Calculated properties

Within r2SCAN, a substitutional Cu impurity at the Mg site in antifluorite magnesium plumbide (1/16 substitution) is found to have a unit-cell parameter a of 6.786 angstrom, a mean dopant–neighbour distance over the 4 closest atoms of 2.880 angstrom and a volumetric strain based on volume per atom of -1.511 %.

A nanosheet of GeMnP2Se6 was studied in PBE, where its EA equals 4.44 eV.

Within LDA, the (100) surface plane of CNa4O6Zr in #5 (14.0 Å thick) is found to have a calculated minimum direct band gap of 3.038 eV.

LiMgSr4 in #97 was studied in PBEsol, where its D(E) averaged from about 0.4 eV below to about 0.4 eV above E_F equals 1.130 states/eV per atom.